[PBEsol ΔSCF on r2SCAN+rVV10 geometries] amorphous SiO2 surface with OH at an areal density of 4.1 nm⁻², C atom (in a molecule with no bond to the surface; bonded to H, 2 C and Hf; one of 10 alike) of intact adsorbed HfCp2Cl2, areal coverage of 0.69 per square nanometer (remark: its lab check passed, but had no case like this; one small patch, and a learned potential made the glass; the surface is metastable, as it has a lower form): C 1s core ionization energy (relative to the vacuum level of the surface with no adsorbate, calibrated using one experimental peak) = 290.11 eV
[RPBE ΔSCF on r2SCAN+rVV10 geometries] pristine CoSi2(111) terminated by a complete Si–Co–Si triple layer, C atom (bonded to H, 2 C and Pt, and to Si of the surface) of intact adsorbed Pt(MeCp)Me3, areal coverage of 0.91 per square nanometer (remark: its lab check passed, but had no case like this): BE(C 1s) relative to the Fermi edge with single-line experimental calibration = 284.83 eV
[PBEsol ΔSCF on r2SCAN+rVV10 geometries] Mo(110), with half a layer of O in threefold hollows (2×1), C atom (in C2H5; bonded to 3 H and C) of reacted ZnEt2 (split into C2H5Zn (on Mo) and C2H5 (on Mo)), coverage 0.89 per nm² (remark: its lab check passed, but had no case like this; other products may be lower): BE(C 1s) relative to the Fermi edge with single-line experimental calibration = 284.12 eV
[r2SCAN ΔSCF on r2SCAN+rVV10 geometries] bare Ru(0001) slab, C atom (in C2H5; bonded to 2 H and C, and to 2 Ru of the surface) of reacted GaEt3 (split into C2H5Ga (on Ru) and 2 × C2H5 (on Ru)), areal coverage of 0.99 per square nanometer (remark: its lab check passed, but had no case like this; other products may be lower): BE(C 1s) relative to the Fermi edge with single-line experimental calibration = 284.05 eV
[r2SCAN ΔSCF on r2SCAN+rVV10 geometries] hydroxyl-terminated α-Al2O3(0001) at a bridging OH coverage of 15.3 nm⁻², C atom (in C3H7Cl2Si; bonded to 3 H and C) of the adsorbed product of the step O-H* + Si(nPr)Cl3 → O-Si(nPr)Cl2* + HCl, areal coverage of 0.73 per square nanometer (remark: its lab check passed, but had no case like this; the product may have lower forms): C 1s core ionization energy (relative to the vacuum level of the surface with no adsorbate, calibrated using one experimental peak) = 289.05 eV
[r2SCAN ΔSCF on r2SCAN+rVV10 geometries] pristine p(2×2)-reconstructed Si(100) with buckled dimers, C atom (bonded to 3 C) of intact adsorbed Pt(MeCp)Me3, areal coverage of 0.85 per square nanometer (remark: its lab check passed, but had no case like this; partly dissociated, with a bond stretched by over 18%; at best metastable, as a reacted form is lower; less sure, as electrons probably drifted into a level that the hole pulls down): C 1s core ionization energy (relative to the vacuum level of the surface with no adsorbate, calibrated using one experimental peak) = 289.52 eV
[r2SCAN ΔSCF on r2SCAN+rVV10 geometries] bare Co(0001) slab, C atom (in C2H5S; bonded to 2 H, C and S) of reacted EtSH (split into C2H5S (on Co) and H (on Co)), areal coverage of 1.19 per square nanometer (remark: its lab check passed, but had no case like this; other products may be lower): BE(C 1s) relative to the Fermi edge with single-line experimental calibration = 284.90 eV
[PBEsol ΔSCF on r2SCAN+rVV10 geometries] clean RuAl(110), C atom (in C4H9S; bonded to 3 H and C) of reacted BuSH (split into C4H9S (on Ru) and H (on Ru)), areal coverage of 1.00 per square nanometer (remark: its lab check passed, but had no case like this; other products may be lower): BE(C 1s) relative to the Fermi edge with single-line experimental calibration = 284.59 eV
[PBEsol ΔSCF on r2SCAN+rVV10 geometries] bare W(110) slab, C atom (in C2H6Al; bonded to 3 H and Al, and to W of the surface) of the adsorbed product of the step AlMe3 → AlMe2* + Me*, areal coverage of 0.88 per square nanometer (remark: its lab check passed, but had no case like this; the product may have lower forms): BE(C 1s) relative to the Fermi edge with single-line experimental calibration = 283.56 eV
[RPBE ΔSCF on r2SCAN+rVV10 geometries] (111) surface of iridium with 25% of its fcc hollows occupied by oxygen in a 2×2 superstructure, C atom (in C4H10AlO; bonded to 3 H and C; C-C 1.51 Å) of reacted AlMe2(OiPr) (split into C4H10AlO (on Ir and O) and CH3 (on O)), areal coverage of 0.98 per square nanometer (remark: its lab check passed, but had no case like this; other products may be lower): BE(C 1s) relative to the Fermi edge with single-line experimental calibration = 283.99 eV
[r2SCAN ΔSCF on r2SCAN+rVV10 geometries] amorphous InGaZnO4 with 6.9 OH per nm², C atom (in a molecule with no bond to the surface; bonded to 2 H and 2 C; one of 2 alike) of intact adsorbed Ru(EtCp)2, coverage 0.86 per nm² (remark: its lab check passed, but had no case like this; one small patch, and a learned potential made the glass; the surface is metastable, as it has a lower form): C 1s core ionization energy (relative to the vacuum level of the surface with no adsorbate, calibrated using one experimental peak) = 290.07 eV
[r2SCAN ΔSCF on r2SCAN+rVV10 geometries] gaseous bis(acetylacetonato)zinc (Zn(acac)2), C atom (bonded to H and 2 C; one of 2 alike), isolated, in vacuum (remark: its lab check passed, but lacked some of these elements): C 1s CEBE (vs. vacuum, calibrated to one measured line) = 289.64 eV, ΔE_B(C 1s) relative to C bound to 4 H in CH4(g) = -1.20 eV, C 1s XPS shift due to initial-state effects, relative to C with 4 bonded H neighbors in CH4 vapor = 0.20 eV, final-state contribution to the C 1s core-level shift relative to C bonded to 4 H in gas-phase CH4 = -1.40 eV